Task: estimate the DFT (r2SCAN) result for CsKSn2P2 (P3m1) (1 + 1 superlattice).
Answer: reciprocal of the direction-averaged inverse hole effective mass 0.472 m_0

Q: What does GFN1-xTB (tight binding) give for ordered Si0.5Ge0.5C3 (P-4m2, no. 115) (superlattice with a 1 + 1 repeat)?
A: The reciprocal of the direction-averaged inverse hole effective mass is 0.746 m_0, the Voigt–Reuss–Hill shear modulus is 209.4 GPa, the Hill-averaged Young's modulus is 510.5 GPa, the elastic constant C11 is 576.1 GPa, the elastic constant C12 is 89.73 GPa and the elastic constant C13 is 199.8 GPa.